Computed values

r²SCANh predicts that InGaN2 (I-42d) has a high-frequency dielectric constant ε∞ of 6.29, a wavenumber of the lowest optical phonon at the Γ point of 145 1/cm and a max. Gamma-point phonon frequency (incl. LO/TO splitting) of 689 1/cm.

r²SCAN+rVV10 gives K3GdI6 (P2_1/c) a volume of 42.7 Å³ per atom.

r²SCAN predicts that GdMo2SiC (Cmcm) has a heat of formation of -0.46 eV atom⁻¹.

r²SCAN predicts that the (221) surface of Ta2NbB2 (P4/mbm) has a surface energy per unit area of 3.37 J/m².